compound; system; theory; remark; log10 of the net rate per site in s⁻¹ at 150 °C, for this reaction in the absence of competing ones; log10 of the net rate per site in s⁻¹ at 250 °C, for this reaction in the absence of competing ones; log10 of the net rate per site in s⁻¹ at 350 °C, for this reaction in the absence of competing ones; log10 of the net rate per site in s⁻¹ at 450 °C, for this reaction in the absence of competing ones
model SiOCH: methylated a-SiO2, 2.8 Si-CH3 nm⁻², 1.4 OH nm⁻²; reaction imidazole → N2C3H3* + H* (by N-H scission, opening one of the surface's Si-O bonds), 10 Pa gas pressure, 1.45 nm² cell; transition-state theory on rev-vdW-DF2//r²SCAN+rVV10; "this method missed its lab check on sticking probabilities; a lower path may exist; one patch of a glass that a learned potential made; the product can fall back, so it assumes a further step that takes 1 s; the slab may have a lower form; with estimated vibrations"; -24.7; -22.6; -21.2; -20.1